Calculated properties

Crystal & Case & Theory & e²qQ/h for ⁶⁹Ga [MHz] & Voronoi atomic spin population ρ [electrons] \\
\hline
hexagonal GaN & Ge_N, charge +1, spin 1, about C3v symmetry, nucleus: Ga with 3 N at 1.90 to 1.92 Å and 1 Ge at 2.35 Å, 2.35 Å from the atom with the most spin, mean of 3 alike & r²SCAN on HSE06 geometries & 36.2 & 0.125 \\